Calculated properties

elementary step H₂* → 2 H* on the Co/Si-terminated (100) surface of CoSi bearing 17.9 preadsorbed H per nm², simulation cell of 1.17 nm² in the surface plane
functional: RPBE//rev-vdW-DF2
remark: getting through the layer probably has a higher barrier
intrinsic activation energy of the surface step, from the adsorbed reactant: 0.33 eV
reverse activation energy relative to the separately adsorbed products: 0.09 eV
apparent activation barrier, referenced to the gas-phase reactant: 0.35 eV

adsorbate-free Cu(111), O atom (bonded to C; O-C 1.17 Å; one of 6 alike) of intact adsorbed Co2(CO)8, 1.14 nm⁻² coverage
functional: RPBE ΔSCF on r2SCAN+rVV10 geometries
remark: its lab check passed, but had no case like this; at best metastable, as a reacted form is lower
binding energy of the O 1s photoemission line (zero at the Fermi level, calibrated using one measured line): 531.53 eV

gaseous Zr(OiPr)2, name: diisopropoxozirconium
functional: binary-encounter-Bethe (BEB) theory on G0W0 levels//ωB97X-D3(BJ)
remark: not checked against measurements; a ground state's spin is unsure; spin-contaminated
electron-impact total ionization cross section (TICS) at 8 eV: 1.35 Å²
electron-impact total ionization cross section (TICS) at 10 eV: 2.39 Å²
electron-impact total ionization cross section (TICS) at 12 eV: 3.62 Å²
electron-impact total ionization cross section (TICS) at 15 eV: 6.27 Å²
electron-impact total ionization cross section (TICS) at 20 eV: 12.0 Å²
electron-impact total ionization cross section (TICS) at 30 eV: 19.8 Å²

ordered Hf₀.₅Zr₀.₅O₂ (space group Pc, No. 7), (Sr_Hf + Ta_Hf) complex, polar orthorhombic phase, Hf and Zr in alternate (001) planes, charge -2, spin 1/2, about C1 symmetry, nucleus: Ta with 7 O at 2.02 to 2.33 Å, part of the defect and with the most spin
functional: DD-PBE0 on HSE06 geometries
remark: transition-metal guests' couplings missed their lab check; the orbital term is left out, and may be large; the isotropic part lacks core polarization
axial component b of the ¹⁸¹Ta hyperfine tensor (A∥ = A_iso + 2b): -74.8 MHz

amorphous ternary oxide containing indium and zinc in a mole ratio of 1 to 5, Zn atom (bonded to 4 O; 2.76 Å from the defect) at an O vacancy with one H 3.5 Å away (charge -1; as H on metal; the missing O was bonded to 1 In and 3 Zn; the metals nearest to the vacant site are In at 1.6 Å, Zn at 1.9 Å, Zn at 2.6 Å, Zn at 2.6 Å and Zn at 3.0 Å)
functional: LAK on r2SCAN geometries
remark: such values missed their lab check; a learned potential made the glass; metals trap two of the electrons, and in HSE06 such forms are almost never as stable as charge +1; includes a lasting rearrangement of the glass
⁶⁷Zn NMR quadrupolar coupling parameter C_Q: 33.7 MHz

amorphous ternary oxide containing indium and zinc in a mole ratio of 5 to 1, Zn atom (neighbours O at 2.02, 2.03, 2.05, 2.08 and 2.12 Å; nearest metal Zn at 2.92 Å; 3.69 Å from the defect) at interstitial H (charge +1; as a hydroxyl; nearest metals In at 2.7 Å, Zn at 2.7 Å, In at 2.8 Å, In at 2.9 Å and In at 3.2 Å)
functional: r²SCAN
remark: not checked against measurements; a learned potential made the glass; includes a lasting rearrangement of the glass; without the cell's charged background, about 0.2 eV higher per unit of positive charge; with the core hole its sign may differ
initial-state Zn 1s binding energy relative to the average for zinc in the defect-free film: -0.47 eV
Zn 1s BE shift (initial state only, same atom, defective minus pristine): -0.56 eV

third transition structure along the Si–N scission pathway for the aqueous reaction of H₂PO₄⁻ with silicon nitride modeled as a Si(NH₂)F₂-NHSiH₃ cluster, 3 further explicit waters, etchant at 1 mol/L, associative path; at this point: H transfer
functional: B3LYP-D4/C-PCM
r(Si–N_leaving): 1.850 angstrom
modulus of the imaginary frequency ωi: 874 cm⁻¹

ruthenium thermal ALD on the Ru(0001) surface by alternating Ru(CHD)(CO)₃ and CH₃CH₂OH pulses, doses: 10 Pa for 2 s then 100 Pa for 10 s, with 5 s purges, chd: 1,3-cyclohexadiene
functional: a mean-field microkinetic model on RPBE//rev-vdW-DF2 (worse than guessing on published processes)
remark: this model missed its lab check; the model has no sink for the precursor's carbon, so any that stays limits growth; unlimited, CVD-like growth from an endless supply of gas, with solid C favoured; not yet steady
net per-cycle Ru growth at 400 °C: 780 atoms/nm²

gaseous HfC10H27N3Si, the monomer of Hf2(C6H15NSi)2(NMe2)4 (C6H15NSi has SMILES CC[Si]([N-2])(CC)CC), of the crystal in space group P21/c, Z = 2 (primitive cell), hypothetical packing adopted from the Ti analogue
functional: rev-vdW-DF2
μ: 4.80 D
lowest ω_harm: 11 cm⁻¹

θ-Al₂O₃, (F_O + F_O) complex, charge +1, spin 1/2, on the O site with 3 Al at a mean 1.83 Å and the O site with 3 Al at a mean 1.79 Å, about C1 symmetry, nucleus: F with 3 Al at 1.85 to 2.12 Å, part of the defect, 1.85 Å from the atom with the most spin
functional: PBEsol on HSE06 geometries
remark: this charge is never the stable one
spin density integrated over the atom's Voronoi cell: 0.065 electrons

HCOOH* decomposition into HCO* and OH* on the Ir(211) surface carrying 1.6 acac groups per nm², 1.82 nm² cell, acac: acetylacetonate
functional: optB88-vdW//rev-vdW-DF2
remark: the same calculation in rev-vdW-DF2 missed its lab check on clean surfaces' barriers; the layer has a lower arrangement that the search missed; counts from the reactant's rearranged layer; the top may be too high, as its layer is in a higher form than the reactant's; the search may have missed a lower arrangement of the layer
reverse activation energy relative to the separately adsorbed products: 1.51 eV

α-quartz SiO2(10-10) with 7.6 vicinal silanols per nm², ordered monolayer of the aminosilane C14H16F17NSi (O-H* + R-SiMe2(NMe2) → O-SiMe2R* + HNMe2, R = 1H,1H,2H,2H-perfluorodecyl), 2.55 molecules per nm², 2 per cell
functional: rev-vdW-DF2
remark: not checked against measurements
reaction energy per molecule relative to the uncoated surface and gas-phase molecules (negative = favorable): -1.16 eV
monolayer formation energy per unit area from the uncoated surface and the gas (negative if favourable): -2.9 eV/nm²

gas-phase reaction of CoH(PF₃)₃ with SiH₂Cl₂ giving the oxidative-addition product CoH(SiH₂Cl)Cl(PF₃)₃
functional: ωB97X-D3(BJ)
remark: an atom bridges the metal and another atom in the product
q_Hirshfeld(Co) in the product: -0.22 e

elementary step *SiH₃CH₃ → *SiH₂CH₃ + *H on tetragonal-phase MoSi₂(110) with mixed Mo/Si termination
functional: rev-vdW-DF2
remark: not checked against measurements
ΔrE for separately adsorbed species: 0.03 eV

bixbyite In₂O₃, (Ti_In + Oᵢ) complex, charge +2, spin 1/2, on the In site with 6 O at a mean 2.19 Å, about C1 symmetry, nucleus: In with 6 O at 2.10 to 2.31 Å, 4.52 Å from the atom with the most spin
functional: HSE
quadrupolar coupling constant CQ of ¹¹⁵In: 202 MHz
ηQ: 0.39
spin density integrated over the atom's Voronoi cell: -0.001 electrons

MoCl₄ + CH₃SH → Mo(CH₃S)Cl₃ + HCl (gas-phase protonolysis)
functional: transition-state theory with Eckart tunneling on PBE0-D3(BJ)//ωB97X-D3(BJ)
remark: the same calculation in ωB97M-V missed its lab check on rates
log10 rate constant (cm3 molecule-1 s-1, 100 °C, high-P limit): -15.2
log10 rate constant (cm3 molecule-1 s-1, 200 °C, high-P limit): -14.9
log10 rate constant (cm3 molecule-1 s-1, 300 °C, high-P limit): -14.6
log10 rate constant (cm3 molecule-1 s-1, 400 °C, high-P limit): -14.4

Si2N2O (space group Cmc21), Cr on Si's site, net spin 2 μB at charge 0 and 3 μB at charge -1
functional: HSE
remark: such values missed their lab check
0 K emission peak width (FWHM) for capture of a CBM electron by the 0 charge state: 0.62 eV
emission FWHM at 0 K for hole capture in charge state -1: 0.62 eV

Ge–Si bond cleavage in GeH₂(SiH₃)-SiH₃ (a cluster model of SiGe) by HF in aqueous solution, with 4 extra water molecules treated explicitly, 1 mol L⁻¹ etchant, direct pathway involving no adduct
functional: PBE0-D3(BJ)/SMD//B3LYP-D4
remark: this method missed its lab check; ωB97M-V's barriers for Ge and SiGe are far above those from measured etch rates
Gibbs free energy barrier at 25 °C (largest rise from the reactants or any preceding minimum): 173.2 kJ/mol
log10(k_Eyring/s⁻¹) per bond at 25 °C with 1 mol/L etchant: -17.5

the reaction ZrI4* + AlCl2* → AlCl2I* + ZrI3* on Al-terminated D023-ZrAl3(110)
functional: optB88-vdW//rev-vdW-DF2
remark: the same calculation in rev-vdW-DF2 missed its lab check
energy barrier measured from the isolated adsorbed reactants: 0.38 eV

F⁻ attack on Si(SiH₃)₃–H (molecular model of silicon) in water with rupture of the Si–H bond, no extra explicit waters, [etchant] = 1 mol/L, by an associative mechanism
functional: PBE0-D3(BJ)/SMD//B3LYP-D4
remark: this method missed its lab check; the vibrations don't confirm a saddle; with so few waters the separated reactants lie too high, so the etchant seems too reactive
Gibbs free energy of the first transition state (Si-F bond formation) relative to the separated reactants at 25 °C: 14.0 kJ/mol

2H-WSe₂, (N_Se + Nb_W) complex, polytype 2H, measured unit-cell dimensions, charge q = 0
functional: r²SCAN
remark: such values missed their lab check, which had only other elements
ΔEB(W 4f) relative to the perfect crystal (initial state, mean of 2 atoms 2.4 Å from the defect centre): 0.01 eV
initial-state chemical shift of the selenium 3d binding energy for one atom 2.5 Å from the centre of the defect, referenced to the perfect lattice: -0.38 eV
ΔEB(Se 3d) relative to the perfect crystal (initial state, mean of 2 atoms 2.8 Å from the defect centre): -0.25 eV
ΔEB(Se 3d) relative to the perfect crystal (initial state, mean of 2 atoms 3.3 Å from the defect centre): -0.28 eV
ΔEB(W 4f) relative to the perfect crystal (initial state, mean of 2 atoms 3.5 Å from the defect centre): -0.08 eV
ΔEB(Se 3d) relative to the perfect crystal (initial state, mean of 2 atoms 3.5 Å from the defect centre): -0.08 eV

rutile GeO₂, point defect Tiᵢ
functional: G₀W₀@r2SCAN + r2SCAN relaxation energies
remark: a lower state may be missing; less sure for a partly filled d or f shell; an unsure finite-size correction; the host's gap may be too narrow; not converged with the cell's size; not checked against measurements
E(+4/+2) - E_VBM: 2.57 eV

AlN, (Mg_Al + Ti_Al) complex, in the q = 0 charge state
functional: r²SCAN
remark: such values missed their lab check, which had only other elements
initial-state chemical shift of the aluminum 2p binding energy for one atom 2.7 Å from the centre of the defect, referenced to the perfect lattice: -0.09 eV
initial-state chemical shift of the aluminum 2p binding energy for one atom 3.8 Å from the centre of the defect, referenced to the perfect lattice: 0.23 eV
initial-state chemical shift of the aluminum 2p binding energy for one atom 4.1 Å from the centre of the defect, referenced to the perfect lattice: -0.28 eV
ΔEB(Al 2p) relative to the perfect crystal (initial state, mean of 2 atoms 4.4 Å from the defect centre): -0.24 eV
ΔEB(Al 2p) relative to the perfect crystal (initial state, mean of 2 atoms 4.5 Å from the defect centre): 0.22 eV

pristine NiO(100) surface, ligand transfer O* + CCl4 → O-CCl3* + Cl*, which hands Cl to a top Ni atom (originally bonded to 5 O), lateral cell area of 1.38 nm²
functional: rev-vdW-DF2//r2SCAN+rVV10
remark: not checked against measurements
adsorption energy before reaction (negative if bound): -0.69 eV
product energy relative to the isolated reactants, at the most favourable site found: -1.75 eV

amorphous multicomponent oxide with In, Ga and Zn cations in a mole ratio of 1:3:6, In atom (bonded to 5 O; 2.96 Å from the defect) at interstitial H (charge +1; as a hydroxyl; nearest metals Zn at 2.3 Å, Zn at 2.4 Å, Zn at 2.8 Å, Zn at 2.9 Å and In at 2.9 Å)
functional: r²SCAN
remark: such values missed their lab check, which had only other elements; a learned potential made the glass
¹¹⁵In quadrupolar coupling constant C_Q: 84 MHz
asymmetry parameter η of the electric field gradient tensor: 0.28

2H-MoSe2 (P63/mmc) with I on 1% of the Se sites (3.2×10²⁰ cm⁻³), bulk layered crystal, periodic array of neutral dopants, at the undoped r2SCAN+rVV10 lattice, no spin-orbit coupling
functional: TASK on r2SCAN+rVV10 geometries
remark: not checked against measurements; its carriers are neither clearly free nor bound
computed VBM-referenced mean energy of the in-gap impurity band (IB) for majority spin: 1.15 eV
computed lowest energy of the dopant-induced majority-spin band in the gap, referenced to the top of the valence band: 1.08 eV
computed in-gap IB maximum, E_max − Ev (majority spin): 1.22 eV
majority-spin in-gap impurity band (IB) filling factor: 47 %
I-projected weight of the in-gap impurity band (majority spin): 7 %
degree of localisation of the majority-spin in-gap impurity band on the atoms neighbouring I: 50 %

Mo((CH3)3CN)2(N(CH3)2)2 adsorbed on Mo(321) precovered with 3.0 N(CH3)2 per nm², simulation cell of 1.67 nm² in the surface plane
functional: rev-vdW-DF2
remark: this method missed its lab check on clean surfaces; the program warned about an electronic state; an adsorbed state may be short-lived; it binds differently on the clean surface
weakening of adsorption relative to the clean surface (positive if weaker): 4.01 eV

SiCl₄ on Si-terminated Mo₃Si(110) with 4.4 Cl atoms per nm² preadsorbed, simulation cell of 1.35 nm² in the surface plane
functional: RPBE//rev-vdW-DF2
remark: the same calculation in rev-vdW-DF2 missed its lab check on clean surfaces; it binds differently on the clean surface
weakening of adsorption relative to the clean surface (positive if weaker): 0.21 eV

In–P bond cleavage in In(OH)₂(H₂O)-PH₂ (a cluster model of InP) by HF in aqueous solution, 6 additional explicit waters, etchant concentration 1 mol/L, via initial coordination of the entering group to the metal
functional: ωB97M-V/C-PCM//B3LYP-D4
remark: this method missed its lab check; the metal has fewer neighbors than in many solids, so may react far more easily than its film; the metal may hold too few waters; ωB97M-V's barriers on metals are below measured ones
Gibbs free energy of activation ΔG‡ at 25 °C for the greatest climb from the reactants or any previously reached minimum (whether or not on the path): 100.7 kJ/mol
log10(k_Eyring/s⁻¹) per bond at 25 °C with 1 mol/L etchant: -4.9

O dangling bond (backed by one Hf) near the interface of amorphous HfO₂ on monolayer WSe₂, 1.3 Å into the amorphous HfO2 from interface 1, Fermi level at the VBM of monolayer WSe2, against H2 molecules
functional: HISS
remark: one site in one model; includes a wider rearrangement of the stack; not checked against measurements
defect formation energy at charge +1, measured from the H-passivated configuration of the site: 2.82 eV

SiO₂-covered Si(001), O atom (bonded to 1 Si at 1.62 Å and 1 Sb at 1.98 Å with an angle of 135°; bonded to the added Sb; 1.7 Å into the amorphous SiO2 from the interface) at a Si dangling bond (backed by three O) with Sb in place of the Si (charge 0; 3.0 Å into the amorphous SiO2 from the interface) in a stack
functional: PBEsol ΔSCF on HSE06 geometries
remark: atoms' shifts narrowly missed their lab check; one small model of the interface
O 1s core-level shift relative to the same atom in the defect-free structure: -0.83 eV
O 1s core-level shift in the initial-state approximation, with respect to the same atom in the absence of the defect: -0.25 eV
final-state contribution to the O 1s core-level shift relative to the same atom without the defect: -0.58 eV

Si(100)-(2×1), with one OH and one H on each dimer, and every OH on the same side of the row, O atom (bonded to 2 Si of the surface) of reacted SOCl2 (split into Cl2S (with no bond to the surface) and O (on Si)), coverage 0.85 per nm²
functional: PBEsol ΔSCF on r2SCAN+rVV10 geometries
remark: its lab check passed, but had no case like this; the surface is metastable, as it has a lower form; other products may be lower
O 1s core-level binding energy (CLBE, from the surface's pre-adsorption vacuum level, aligned to one measured peak): 535.71 eV